Simulation summary

We ran DFT-r2SCAN on ScNi4Si2 (P42/mnm) and found that its Sc 3d partial density of states at the Fermi level per eV per Sc atom is 0.90, its Ni 3d partial density of states at the Fermi level per eV per Ni atom is 0.80 and its Si 3p partial density of states at the Fermi level per eV per Si atom is 0.52.

We ran r²SCAN+rVV10 on AmCdBi2 (I4/mmm) and found that its Am 6d partial density of states at the Fermi level per eV per Am atom is 0.20, its Am 5f partial density of states at the Fermi level per eV per Am atom is 0.57, its Cd 4d partial density of states at the Fermi level per eV per Cd atom is 0.006, its Bi 6s partial density of states at the Fermi level per eV per Bi atom is 0.025 and its Bi 6p partial density of states at the Fermi level per eV per Bi atom is 0.34.